(010)-oriented ordered CdSe0.5Te0.5 surface (Cm, #8), 4.5-Å-thick slab
functional: HSE06
calculated minimum direct band gap: 2.987 eV

TaRuNiCu (Pmmm, #47), Sc_Ta, 1/8 substitution
functional: HSE06
electronic density of states near the Fermi level (within about 0.4 eV): 0.214 states/eV per atom

(010)-oriented MnVSb2O8 surface (Cmmm, #65), 9.8-Å-thick slab
functional: r2SCAN+rVV10
electron work function: 5.7 eV

SmCuSb2 (P4/nmm, #129)
functional: r2SCAN
total magnetic moment per atom: 1.4 μ_B/atom

RuB (ruthenium monoboride) (Immm, #71), (100) slab, 4.3-Å-thick slab
functional: HSE06
calculated E_g: 0.0 eV

H-phase Ti2AlC, Fe_Al, 1/8 substitution
functional: r2SCAN+rVV10
electronic density of states near the Fermi level (within about 0.4 eV): 0.468 states/eV per atom
spin polarisation of the electronic states near the Fermi level: -2.56 %
total spin moment m_s of the cell: 2.033 μ_B
largest local spin magnetic moment μ_spin: 2.982 μ_B

(110)-oriented Mg3PtAu2 surface (P4/mmm, #123), 6.7-Å-thick slab
functional: PBEsol
surface energy: 1.1 J m-2

(11-20)-oriented MgCdZn3Te5 surface (R3m, #160), 8.8-Å-thick slab
functional: HSE06
calculated E_g: 2.7 eV

chalcopyrite-type CuPN2, B_P, 1/8 substitution
functional: SOGGA11
remark: doubtful: it includes the strain energy of another functional's geometry
energy of substitution: -0.2 eV

BaSrCaFeO6 (F-43m, #216), neutral H_i, supercell of 30 atoms
functional: HSE06
total spin moment m_s of the cell: 11 μ_B
largest local spin magnetic moment μ_spin: 2.701 μ_B

Ga3Al2BAs6 (C2, #5)
functional: GFN1-xTB (tight binding)
bulk modulus K: 69 GPa

TiVO4 (Pca21, #29)
functional: MACE-MPA-0 (machine-learned potential)
bulk modulus K: 164 GPa